Calculations on NaPb₂InCl₈ (P2/m, no. 10) with r2SCAN+rVV10 yield an indium electric field gradient (Vzz) of -1.58 ×10²¹ V/m², a (Vxx − Vyy)/Vzz at the In site of 0.42, a magnitude of the In quadrupole coupling constant of 29.6 MHz and a position of the highest-frequency peak in the indium NQR spectrum of 4.86 MHz.